Simulation summary

compound  system  method  remark  isotropic ⁷³Ge hyperfine constant [MHz]  anisotropic ⁷³Ge hyperfine coupling constant b (A∥ = a + 2b) [MHz]
germanium-I  bismuth-phosphorus pair (Bi_Ge–P_Ge), at the measured lattice, charge +1, spin 1/2, about Cs symmetry, nucleus: Ge with 4 Ge at 2.44 to 2.45 Å, 8.35 Å from the atom with the most spin, mean of 2 alike  PBEsol on HSE06 geometries  this charge is never the stable one; the isotropic part lacks core polarization  -17.1  -0.53